First-principles data

amorphous InGaZnO4 of low density (5.53 g/cm³), O atom (bonded to 1 In and 2 Ga; 3.13 Å from the defect) at an O vacancy holding two H (charge 0; as two H on metals; the missing O was bonded to 3 In and 1 Ga; nearest metals Ga at 1.9 Å, In at 2.3 Å, In at 2.4 Å, In at 2.8 Å and In at 3.6 Å)
functional: LAK on r2SCAN geometries
remark: such values missed their lab check; a learned potential made the glass; includes a lasting rearrangement of the glass
electric quadrupole coupling constant C_Q of the O-17 nucleus: 3.87 MHz